* a Σ11(113) grain boundary in Cu with C in hole 1 and C in hole 3, in a 3-fold cell: PET-MAD (a learned potential, grain ang: 18, relaxed ang: 14) segregation energy normalized by the number of defects -0.523 eV, grain boundary excess energy -0.182 J/m², excess volume per unit grain boundary area 0.511 Å